DFT results

r2SCAN predicts that ZrCuZn₃ (P2₁/m) has a field gradient Vzz (Zr) of -2.35 ×10²¹ V/m², a field gradient's asymmetry (Zr) of 0.91, a quadrupole coupling size (Zr) of 10.0 MHz, a highest NQR line (Zr) of 2.68 MHz, a field gradient Vzz (Cu) of 1.99 ×10²¹ V/m² and a field gradient's asymmetry (Cu) of 0.04.
r2SCAN predicts that V2Fe5SiB2 (P4/mbm) has a plasma frequency of 2.16 eV, a rms Fermi velocity of 2.54 ×10⁵ m/s, a resistivity times mean free path of 28.5 ×10⁻¹⁶ Ω m², a lowest plasma frequency of 1.24 eV, a highest plasma frequency of 3.31 eV and a resistivity times mean free path along best axis of 13.2 ×10⁻¹⁶ Ω m².
r2SCAN predicts that β-Nb2N (P-31m) has a resistivity times mean free path along worst axis of 17.7 ×10⁻¹⁶ Ω m².
r2SCAN predicts that Ca₂Cu₄Ga₅ (Immm) has a mean Bader charge (Ca) of 1.37 e, a mean Bader charge (Cu) of -0.37 e and a mean Bader charge (Ga) of -0.25 e.